formula; symmetry; experimental value; functional; result
10H-zinc sulfide; -; ZnS (phase not stated): hole mass 0.57 m_e (average weighted mass); DFT-r2SCAN; "electron effective mass mn* (density of states) 0.20 m_0; NC (300 K) 2.2e+18 cm^-3; energy offset of the second conduction band from the first 0.22 eV; effective hole mass 1.2 m_0; effective hole mass for density of states calculations 1.9 m_0; VB effective density of states at room temperature 6.7e+19 cm^-3"
IrCo2O6; P42/mnm; -; r²SCAN+U; "electron effective mass mn* (density of states) 5.7 m_0; NC (300 K) 3.4e+20 cm^-3; energy separation to the next conduction band of the same spin 0.00 eV; effective hole mass 2.5 m_0; effective hole mass for density of states calculations 6.1 m_0; VB effective density of states at room temperature 3.7e+20 cm^-3"
BaBe2VF8; R-3; -; r²SCAN+U; "electron effective mass mn* (density of states) 0.35 m_0; NC (300 K) 5.2e+18 cm^-3; energy separation to the next conduction band of the same spin 0.28 eV; energy separation to the opposite-spin conduction band minimum 0.30 eV; effective hole mass for density of states calculations 19 m_0; VB effective density of states at room temperature 2.1e+21 cm^-3"
IrSc3O6; R-3; -; DFT-r2SCAN; "electron effective mass mn* (density of states) 8.6 m_0; NC (300 K) 6.4e+20 cm^-3; energy offset of the second conduction band from the first 0.00 eV; effective hole mass 3.8 m_0; effective hole mass for density of states calculations 8.3 m_0; VB effective density of states at room temperature 6e+20 cm^-3"
AlTaVO6; P42nm; -; r²SCAN+U; "electron effective mass mn* (density of states) 19 m_0; NC (300 K) 2e+21 cm^-3; energy separation to the next conduction band of the same spin 0.09 eV; effective hole mass 6.0 m_0; effective hole mass for density of states calculations 12 m_0; VB effective density of states at room temperature 9.8e+20 cm^-3"
VSn2NaCl8; P2/m; -; r²SCAN+U+rVV10; "electron effective mass mn* (density of states) 7.6 m_0; NC (300 K) 5.2e+20 cm^-3; energy separation to the next conduction band of the same spin 1.17 eV; effective hole mass 1.3 m_0; effective hole mass for density of states calculations 1.3 m_0; VB effective density of states at room temperature 3.8e+19 cm^-3"
InLa3S6; P21212; -; DFT-r2SCAN; "electron effective mass mn* (density of states) 0.74 m_0; NC (300 K) 1.6e+19 cm^-3; energy offset of the second conduction band from the first 0.00 eV; effective hole mass 1.3 m_0; effective hole mass for density of states calculations 2.0 m_0; VB effective density of states at room temperature 7e+19 cm^-3"
Mn2La3Sb3O14; R-3m; -; r²SCAN+U; "electron effective mass mn* (density of states) 0.29 m_0; NC (300 K) 3.9e+18 cm^-3; energy separation to the next conduction band of the same spin 1.66 eV; energy separation to the opposite-spin conduction band minimum 0.07 eV; effective hole mass 7.2 m_0; effective hole mass for density of states calculations 8.1 m_0"
Cs4Pu3O10; Amm2; -; DFT-r2SCAN; "electron effective mass mn* (density of states) 4.9 m_0; NC (300 K) 2.7e+20 cm^-3; energy separation to the next conduction band of the same spin 0.00 eV; energy separation to the opposite-spin conduction band minimum 0.30 eV; effective hole mass 5.5 m_0; effective hole mass for density of states calculations 4.1 m_0"
CsPCl6; R-3m; -; r²SCAN+rVV10; "electron effective mass mn* (density of states) 1.2 m_0; NC (300 K) 3.4e+19 cm^-3; energy offset of the second conduction band from the first 3.21 eV; effective hole mass 2.4 m_0; effective hole mass for density of states calculations 5.9 m_0; VB effective density of states at room temperature 3.6e+20 cm^-3"
ZnCu2SiTeSe3; Cm; -; DFT-r2SCAN; "electron effective mass mn* (density of states) 0.13 m_0; NC (300 K) 1.2e+18 cm^-3; energy offset of the second conduction band from the first 0.94 eV; effective hole mass 0.52 m_0; effective hole mass for density of states calculations 0.95 m_0; VB effective density of states at room temperature 2.3e+19 cm^-3"
Fe3Li2SbO8; P63mc; -; r²SCAN+U; "electron effective mass mn* (density of states) 8.9 m_0; NC (300 K) 6.6e+20 cm^-3; energy separation to the next conduction band of the same spin 0.00 eV; effective hole mass 2.3 m_0; effective hole mass for density of states calculations 6.5 m_0; VB effective density of states at room temperature 4.1e+20 cm^-3"